First-principles data

Q: What does r2SCAN+rVV10 give for LaGaBi2 [P6/mmm]?
A: The number of electrons in occupied 5d states per La atom is 2.1, the number of electrons in occupied 4f states per La atom is 0.2, the normalized first moment of the occupied La 4f projected density of states about EF is -1.23 eV, the number of electrons in occupied 4s states per Ga atom is 1.1, the normalized first moment of the occupied Ga 4s projected density of states about EF is -6.41 eV and the number of electrons in occupied 4p states per Ga atom is 2.0.

Q: What does r²SCAN give for Pt12ZnIn3 [P4/mmm]?
A: The number of electrons in occupied 5p states per In atom is 2.1 and the normalized first moment of the occupied In 5p projected density of states about EF is -4.73 eV.

Task: estimate the r²SCAN result for AgZn2Al [R-3m].
Answer: number of electrons in occupied 4d states per Ag atom 9.9, normalized first moment of the occupied Ag 4d projected density of states about EF -5.29 eV, number of electrons in occupied 3d states per Zn atom 10, normalized first moment of the occupied Zn 3d projected density of states about EF -7.78 eV, number of electrons in occupied 3p states per Al atom 2.7 and normalized first moment of the occupied Al 3p projected density of states about EF -4.39 eV

Q: What does r2SCAN+rVV10 give for La4IrPtSe2 [P2/m]?
A: The number of electrons in occupied 5d states per Pt atom is 8.9, the normalized first moment of the occupied Pt 5d projected density of states about EF is -3.69 eV, the number of electrons in occupied 4p states per Se atom is 4.6 and the normalized first moment of the occupied Se 4p projected density of states about EF is -3.61 eV.

Task: estimate the r²SCAN result for La5AuGa4Al15 [I4mm].
Answer: number of electrons in occupied 4s states per Ga atom 1.0, normalized first moment of the occupied Ga 4s projected density of states about EF -7.20 eV, number of electrons in occupied 4p states per Ga atom 2.3, normalized first moment of the occupied Ga 4p projected density of states about EF -3.31 eV, number of electrons in occupied 3p states per Al atom 2.1 and normalized first moment of the occupied Al 3p projected density of states about EF -3.56 eV

Q: What does r²SCAN give for MnPt6Al5 [C2/m]?
A: The number of electrons in occupied 3d states per Mn atom is 5.5, the normalized first moment of the occupied Mn 3d projected density of states about EF is -3.44 eV, the number of electrons in occupied 5d states per Pt atom is 9.1, the normalized first moment of the occupied Pt 5d projected density of states about EF is -4.38 eV, the number of electrons in occupied 3p states per Al atom is 2.3 and the normalized first moment of the occupied Al 3p projected density of states about EF is -5.12 eV.

Q: What does r2SCAN+rVV10 give for Ag3PaCl8 [C222]?
A: The number of electrons in occupied 4d states per Ag atom is 9.9, the occupied Ag 4d band center relative to the valence band maximum is -2.30 eV, the number of electrons in occupied 6d states per Pa atom is 2.5, the number of electrons in occupied 5f states per Pa atom is 1.6, the occupied Pa 5f band center relative to the valence band maximum is -2.48 eV and the number of electrons in occupied 3p states per Cl atom is 5.3.

Q: What does r2SCAN+rVV10 give for C4H4Br2CuN8O6 [P21/c]?
A: The number of electrons in occupied 3d states per Cu atom is 9.2, the occupied Cu 3d band center relative to the valence band maximum is -2.19 eV, the number of electrons in occupied 2p states per C atom is 2.4, the occupied C 2p band center relative to the valence band maximum is -6.19 eV, the number of electrons in occupied 2p states per O atom is 4.7 and the occupied O 2p band center relative to the valence band maximum is -3.15 eV.

Task: estimate the r2SCAN+U result for Ag2CuCdCl6 [P1].
Answer: number of electrons in occupied 3p states per Cl atom 5.6 and occupied Cl 3p band center relative to the valence band maximum -2.63 eV

Task: estimate the r2SCAN+rVV10 result for Ca4AsTe2Br [P2/m].
Answer: number of electrons in occupied 5p states per Te atom 5.4, occupied Te 5p band center relative to the valence band maximum -2.28 eV, number of electrons in occupied 4p states per Br atom 5.7 and occupied Br 4p band center relative to the valence band maximum -5.25 eV

Q: What does r²SCAN give for Ca2LaTaO6 [Pc]?
A: The number of electrons in occupied 5d states per La atom is 1.2, the occupied La 5d band center relative to the valence band maximum is -2.23 eV, the number of electrons in occupied 4f states per La atom is 0.2, the occupied La 4f band center relative to the valence band maximum is -1.28 eV, the number of electrons in occupied 5d states per Ta atom is 2.3 and the occupied Ta 5d band center relative to the valence band maximum is -3.15 eV.

Task: estimate the r2SCAN+rVV10 result for CaSc4Sb5 [Immm].
Answer: number of electrons in occupied 3d states per Sc atom 1.8, normalized first moment of the occupied Sc 3d projected density of states about EF -1.63 eV, number of electrons in occupied 5s states per Sb atom 1.6, normalized first moment of the occupied Sb 5s projected density of states about EF -8.71 eV, number of electrons in occupied 5p states per Sb atom 4.1 and normalized first moment of the occupied Sb 5p projected density of states about EF -1.84 eV

Q: What does r²SCAN give for Ra3Tc2O7 [I4/mmm]?
A: The number of electrons in occupied 4d states per Tc atom is 4.9, the occupied Tc 4d band center relative to the valence band maximum is -3.46 eV, the number of electrons in occupied 2p states per O atom is 5.1 and the occupied O 2p band center relative to the valence band maximum is -3.46 eV.

Task: estimate the r²SCAN result for Sc3IrB7 [Cmcm].
Answer: number of electrons in occupied 3d states per Sc atom 1.9, normalized first moment of the occupied Sc 3d projected density of states about EF -2.99 eV, number of electrons in occupied 5d states per Ir atom 7.5, normalized first moment of the occupied Ir 5d projected density of states about EF -5.16 eV, number of electrons in occupied 2p states per B atom 2.6 and normalized first moment of the occupied B 2p projected density of states about EF -4.93 eV

Q: What does r²SCAN give for LaNi5Ge3 [Cmcm]?
A: The number of electrons in occupied 5d states per La atom is 2.2, the normalized first moment of the occupied La 5d projected density of states about EF is -2.79 eV, the number of electrons in occupied 4f states per La atom is 0.2, the normalized first moment of the occupied La 4f projected density of states about EF is -1.83 eV, the number of electrons in occupied 3d states per Ni atom is 8.9 and the normalized first moment of the occupied Ni 3d projected density of states about EF is -2.10 eV.

Task: estimate the r²SCAN result for Sillén-type BaBiO2Br.
Answer: number of electrons in occupied 5p states per Ba atom 5.9, occupied Ba 5p band center relative to the valence band maximum -10.92 eV, number of electrons in occupied 6s states per Bi atom 1.6, occupied Bi 6s band center relative to the valence band maximum -8.20 eV, number of electrons in occupied 6p states per Bi atom 1.5 and occupied Bi 6p band center relative to the valence band maximum -2.94 eV

Task: estimate the r²SCAN result for ScPd3Ga3 [R-3].
Answer: number of electrons in occupied 4p states per Ga atom 2.1 and normalized first moment of the occupied Ga 4p projected density of states about EF -3.65 eV

Task: estimate the r2SCAN+rVV10 result for platinum disulfide (PtS2) [P63mc].
Answer: number of electrons in occupied 5d states per Pt atom 8.2, occupied Pt 5d band center relative to the valence band maximum -4.09 eV, number of electrons in occupied 3p states per S atom 4.4 and occupied S 3p band center relative to the valence band maximum -3.47 eV

Task: estimate the r²SCAN result for Sc2Zn3Sn [Fmmm].
Answer: number of electrons in occupied 3d states per Sc atom 2.2, normalized first moment of the occupied Sc 3d projected density of states about EF -1.71 eV, number of electrons in occupied 3d states per Zn atom 9.9, normalized first moment of the occupied Zn 3d projected density of states about EF -7.56 eV, number of electrons in occupied 5s states per Sn atom 1.5 and normalized first moment of the occupied Sn 5s projected density of states about EF -8.17 eV

Task: estimate the r²SCAN result for Au2RhIn [P4/mmm].
Answer: number of electrons in occupied 5p states per In atom 2.1 and normalized first moment of the occupied In 5p projected density of states about EF -4.36 eV

Task: estimate the r²SCAN result for Cr3GaC [Cmcm].
Answer: number of electrons in occupied 2p states per C atom 3.3 and normalized first moment of the occupied C 2p projected density of states about EF -4.67 eV

Task: estimate the r²SCAN result for MnFe3Te4 [Cm].
Answer: number of electrons in occupied 3d states per Fe atom 6.5, occupied Fe 3d band center relative to the valence band maximum -3.29 eV, number of electrons in occupied 3d states per Mn atom 5.6, occupied Mn 3d band center relative to the valence band maximum -2.96 eV, number of electrons in occupied 5s states per Te atom 1.9 and occupied Te 5s band center relative to the valence band maximum -11.56 eV

Q: What does r2SCAN+rVV10 give for C13H14N2O [P-1]?
A: The number of electrons in occupied 2p states per C atom is 2.8, the occupied C 2p band center relative to the valence band maximum is -5.17 eV, the number of electrons in occupied 1s states per H atom is 0.7, the occupied H 1s band center relative to the valence band maximum is -5.56 eV, the number of electrons in occupied 2p states per O atom is 4.6 and the occupied O 2p band center relative to the valence band maximum is -3.67 eV.

Task: estimate the r2SCAN+rVV10 result for RbBaTaO4 [P21/m].
Answer: number of electrons in occupied 4p states per Rb atom 6.0, occupied Rb 4p band center relative to the valence band maximum -8.76 eV, number of electrons in occupied 5p states per Ba atom 6.0, occupied Ba 5p band center relative to the valence band maximum -10.05 eV, number of electrons in occupied 5d states per Ta atom 2.6 and occupied Ta 5d band center relative to the valence band maximum -2.20 eV

Q: What does r²SCAN give for BaV2SiO8 [C2/m]?
A: The number of electrons in occupied 5p states per Ba atom is 5.9, the occupied Ba 5p band center relative to the valence band maximum is -10.37 eV, the number of electrons in occupied 3d states per V atom is 3.0, the occupied V 3d band center relative to the valence band maximum is -3.27 eV, the number of electrons in occupied 3p states per Si atom is 0.8 and the occupied Si 3p band center relative to the valence band maximum is -5.22 eV.

Q: What does r²SCAN give for SrPdCuAs2 [P4/nmm]?
A: The number of electrons in occupied 4d states per Pd atom is 9.2, the normalized first moment of the occupied Pd 4d projected density of states about EF is -3.69 eV, the number of electrons in occupied 3d states per Cu atom is 9.8, the normalized first moment of the occupied Cu 3d projected density of states about EF is -2.90 eV, the number of electrons in occupied 4s states per As atom is 1.7 and the normalized first moment of the occupied As 4s projected density of states about EF is -11.18 eV.

Task: estimate the r²SCAN result for La6Au5Zn [Immm].
Answer: number of electrons in occupied 3d states per Zn atom 9.9 and normalized first moment of the occupied Zn 3d projected density of states about EF -7.22 eV

Task: estimate the r²SCAN result for Ca3Au3Ga2 [Cmcm].
Answer: number of electrons in occupied 5d states per Au atom 9.7, normalized first moment of the occupied Au 5d projected density of states about EF -4.94 eV, number of electrons in occupied 4s states per Ga atom 1.6, normalized first moment of the occupied Ga 4s projected density of states about EF -6.28 eV, number of electrons in occupied 4p states per Ga atom 2.9 and normalized first moment of the occupied Ga 4p projected density of states about EF -2.67 eV

Q: What does r2SCAN+rVV10 give for La5SiBi2 [Pnma]?
A: The number of electrons in occupied 6s states per Bi atom is 1.6, the normalized first moment of the occupied Bi 6s projected density of states about EF is -10.89 eV, the number of electrons in occupied 6p states per Bi atom is 3.6 and the normalized first moment of the occupied Bi 6p projected density of states about EF is -2.49 eV.

Q: What does r²SCAN give for CrPt12Al3 [P4/mmm]?
A: The number of electrons in occupied 3d states per Cr atom is 4.9, the normalized first moment of the occupied Cr 3d projected density of states about EF is -2.00 eV, the number of electrons in occupied 5d states per Pt atom is 8.9, the normalized first moment of the occupied Pt 5d projected density of states about EF is -3.66 eV, the number of electrons in occupied 3p states per Al atom is 2.1 and the normalized first moment of the occupied Al 3p projected density of states about EF is -5.09 eV.

Task: estimate the r2SCAN+U+rVV10 result for C2H14CuF8N2O4V2 [P-1].
Answer: number of electrons in occupied 2p states per N atom 3.9, occupied N 2p band center relative to the valence band maximum -8.24 eV, number of electrons in occupied 1s states per H atom 0.5, occupied H 1s band center relative to the valence band maximum -7.50 eV, number of electrons in occupied 3d states per Cu atom 9.2 and occupied Cu 3d band center relative to the valence band maximum -2.49 eV

Task: estimate the r²SCAN result for Co2FeGe [P4/mmm].
Answer: number of electrons in occupied 4p states per Ge atom 3.2 and normalized first moment of the occupied Ge 4p projected density of states about EF -5.07 eV